Computed values

[r2SCAN meta-GGA] Ag5Au4Zn (space group P-1, No. 2): electric field gradient Vzz at Zn = 1.50 ×10²¹ V/m², quadrupole asymmetry parameter for zinc = 0.45, absolute value of the nuclear quadrupole coupling constant of zinc = 4.42 MHz, maximum zinc nuclear quadrupole resonance (NQR) frequency = 1.28 MHz
[r2SCAN meta-GGA] HfGaAl (space group Cmmm, No. 65): electric field gradient Vzz at Hf = 6.33 ×10²¹ V/m², quadrupole asymmetry parameter for hafnium = 0.67, absolute value of the nuclear quadrupole coupling constant of hafnium = 516 MHz, maximum hafnium nuclear quadrupole resonance (NQR) frequency = 105 MHz, electric field gradient Vzz at Ga = 7.18 ×10²¹ V/m², quadrupole asymmetry parameter for gallium = 0.79
[r2SCAN+rVV10] BiInSe2 (space group R3m, No. 160): electric field gradient Vzz at Bi = 1.73 ×10²¹ V/m², quadrupole asymmetry parameter for bismuth = 0.00, absolute value of the nuclear quadrupole coupling constant of bismuth = 17.7 MHz, maximum bismuth nuclear quadrupole resonance (NQR) frequency = 2.94 MHz, electric field gradient Vzz at In = -3.52 ×10²¹ V/m², quadrupole asymmetry parameter for indium = 0.00
[r2SCAN meta-GGA] Au6ZnAl2 (space group Fmmm): electric field gradient Vzz at Zn = -0.81 ×10²¹ V/m², quadrupole asymmetry parameter for zinc = 0.43, absolute value of the nuclear quadrupole coupling constant of zinc = 2.38 MHz, maximum zinc nuclear quadrupole resonance (NQR) frequency = 0.691 MHz, electric field gradient Vzz at Al = -0.56 ×10²¹ V/m², quadrupole asymmetry parameter for aluminum = 0.28
[r2SCAN+U] MnZrV2O6 (space group P1, No. 1): electric field gradient Vzz at Mn = 3.76 ×10²¹ V/m², quadrupole asymmetry parameter for manganese = 0.10, absolute value of the nuclear quadrupole coupling constant of manganese = 30.0 MHz, maximum manganese nuclear quadrupole resonance (NQR) frequency = 8.99 MHz, electric field gradient Vzz at Zr = 9.41 ×10²¹ V/m², quadrupole asymmetry parameter for zirconium = 0.11
[r2SCAN meta-GGA] ferroelectric orthorhombic zirconium dioxide: electric field gradient Vzz at Zr = -4.24 ×10²¹ V/m², quadrupole asymmetry parameter for zirconium = 0.93, absolute value of the nuclear quadrupole coupling constant of zirconium = 18.1 MHz, maximum zirconium nuclear quadrupole resonance (NQR) frequency = 4.83 MHz
[r2SCAN+rVV10] C4H8CuF2N2O2 (space group P2_1/c, No. 14): electric field gradient Vzz at F = 7.49 ×10²¹ V/m², quadrupole asymmetry parameter for fluorine = 0.63
[r2SCAN meta-GGA] LaNi2As2 (space group I4/mmm, No. 139): electric field gradient Vzz at La = -1.07 ×10²¹ V/m², quadrupole asymmetry parameter for lanthanum = 0.00, absolute value of the nuclear quadrupole coupling constant of lanthanum = 5.34 MHz, maximum lanthanum nuclear quadrupole resonance (NQR) frequency = 1.14 MHz, electric field gradient Vzz at Ni = 1.52 ×10²¹ V/m², quadrupole asymmetry parameter for nickel = 0.00